Calculated properties

## MoPt2-type WPt2, Ag-for-W substitution, 1 in 9
N12 results
remark: doubtful
ΔE_sub: 1.63 eV

## Rh10GeAs4 in C2/m, Ag-for-Rh substitution (site 4 of 5), 1 in 30
r2SCAN results
ΔE_sub: 0.82 eV

## ZrCuGe in P4/nmm, Pt-for-Cu substitution, 1 in 8
r2SCAN results
ΔE_sub: -0.88 eV

## Fe4TiSi3 in P4/mmm, As-for-Si substitution (site 1 of 3), 1 in 12
HSE06 results
ΔE_sub: 2.98 eV

## ordered Hf1.5Zr0.5Rh in P4mm, Ta-for-Hf substitution (next to 5 Hf, 4 Rh and 4 Zr), 1 in 12
GAM results
remark: doubtful: it includes the strain energy of another functional's geometry
ΔE_sub: 0.42 eV

## Ti2ZnN MAX phase, B-for-N substitution, 1 in 8
SG4 results
remark: doubtful: it includes the strain energy of another functional's geometry
ΔE_sub: 3.26 eV

## TiCuSn4 in P4/mcc, Zr-for-Ti substitution, 1 in 4
HSE06 results
remark: doubtful: it includes the strain energy of another functional's geometry
ΔE_sub: 0.02 eV

## Ga2AlB2As5 in Cm, Ge-for-B substitution (site 1 of 2), 1 in 12
LDA results
remark: doubtful: it includes the strain energy of another functional's geometry
ΔE_sub: 0.07 eV